Calculated properties

With rev-vdW-DF2, we obtain for the reaction SiH3N(CH3)2* → N(CH3)2* + SiH3* on Si-terminated PtSi(011) (axes b < a < c) precovered with 3.8 PF3 per nm² (slab area 1.58 × 10⁻¹⁴ cm² per cell) (remark: this method missed its lab check on clean surfaces' barriers; the barrier may be far too high, as the path may not begin at the reactant's lowest pose; counts from the reactant's rearranged layer; the top may be too high, as its layer is in a higher form than the reactant's) an energy of the transition state less that on the clean surface, both relative to the gas of 0.70 eV.

With r²SCAN+rVV10//rev-vdW-DF2, we obtain for WOF(ads) → WF(ads) + O(ads) on tetragonal WSi2(112) (Si termination, O precoverage 9.6 nm⁻²) (slab area 1.24 × 10⁻¹⁴ cm² per cell) (remark: the same calculation in rev-vdW-DF2 missed its lab check on clean surfaces' barriers; the layer has a lower arrangement that the search missed; the barrier may be too high, as the path starts above the reactants' lowest state; the saddle has no imaginary mode on a rigid slab; the surface itself rearranges; the layer rearranges into a higher form than its reference, and a lower one may exist; the search may have missed a lower arrangement of the layer; may include a further rebuilding of the surface; the barrier may be too low, as DFT didn't follow the whole path) an energy of the transition state less that on the clean surface, both relative to the gas of 0.80 eV.

With optB88-vdW//rev-vdW-DF2, we obtain for (CH3)3CNH2* → CH3C(CH2)(CH3)NH2* + H* on Rh(111) precovered with 3.0 CH2CHCH2/nm² (slab area 1.01 × 10⁻¹⁴ cm² per cell) (remark: the same calculation in rev-vdW-DF2 missed its lab check on clean surfaces' barriers) an energy of the transition state less that on the clean surface, both relative to the gas of 0.98 eV.

With optB88-vdW//rev-vdW-DF2, we obtain for the reaction MoH2Cp2* → MoHCp2* + H* on Mo(110) precovered with 6.8 O per nm² (slab area 1.75 × 10⁻¹⁴ cm² per cell) (remark: the same calculation in rev-vdW-DF2 missed its lab check on clean surfaces' barriers) an energy of the transition state less that on the clean surface, both relative to the gas of 0.69 eV.

With optB88-vdW//rev-vdW-DF2, we obtain for the reaction Al(CH3)2Cl* → Al(CH3)Cl* + CH3* on Al/Ni-terminated NiAl(110) precovered with 1.2 iPr-dad per nm² (1.64 nm² cell, iPr-dad: 1,4-diisopropyl-1,4-diazabutadiene) (remark: the same calculation in rev-vdW-DF2 missed its lab check on clean surfaces' barriers; the clean surface's cell may differ in width) an energy of the transition state less that on the clean surface, both relative to the gas of -0.04 eV.

Calculations on the reaction Al(CH3CH(CH2)CH3)3* → Al(CH3CH(CH2)CH3)2* + CH3CH(CH2)CH3* on Al-terminated RuAl(100) precovered with 13.6 O per nm² (1.61 nm² cell) with optB88-vdW//rev-vdW-DF2 (remark: the same calculation in rev-vdW-DF2 missed its lab check on clean surfaces' barriers; the layer has a lower arrangement that the search missed; the saddle has no imaginary mode on a rigid slab; the surface itself rearranges; the layer rearranges into a lower form than its reference; the search may have missed a lower arrangement of the layer; may include a further rebuilding of the surface; the clean surface was searched harder than the layer; it binds differently on the clean surface) yield an energy of the transition state less that on the clean surface, both relative to the gas of -1.61 eV.

With rev-vdW-DF2, we obtain for the dissociation of adsorbed SiH3N(CH3)2 into adsorbed SiH2N(CH3)2 and H on N(CH3)2-precovered Ni/Si-terminated NiSi(111) (3.5 N(CH3)2/nm²) (slab area 1.16 × 10⁻¹⁴ cm² per cell) (remark: this method missed its lab check on clean surfaces' barriers; the barrier may be far too high, as the path may not begin at the reactant's lowest pose; getting through the layer probably has a higher barrier; it binds differently on the clean surface; the clean surface's value is doubtful) an energy of the transition state less that on the clean surface, both relative to the gas of 1.23 eV.

Calculations on the Si2Cl6* → 2SiCl3* step on Si-terminated NbSi2(10-12) + 13.7 Si/nm² (slab area 1.53 × 10⁻¹⁴ cm² per cell) with RPBE//rev-vdW-DF2 (remark: the layer has a lower arrangement that the search missed; the clean surface's value is doubtful; DFT didn't follow the whole path; it binds differently on the clean surface) yield an energy of the transition state less that on the clean surface, both relative to the gas of 0.26 eV.